{"compound": "cubic Na3TeF", "space_group": "Pm-3m", "system": "at 6 GPa", "method": "GW (G0W0@LDA)", "theoretical smallest direct gap [eV]": 4.904}
{"compound": "hexagonal CrAs2", "space_group": "P-6m2", "method": "BEEF-vdW", "lowest optical phonon at the zone centre (negative if imaginary) [cm⁻¹]": 160.6}
{"compound": "tetragonal BaNiRhGe2", "space_group": "I-4m2", "method": "TPSS", "density of states within about 0.2 eV of the Fermi level [states/eV per atom]": 0.606}
{"compound": "rhombohedral Ag2MgHgF6", "space_group": "R-3", "method": "DFT (r2SCAN)", "remark": "doubtful: two programs disagree under PBEsol", "lattice constant c [Å]": 13.49}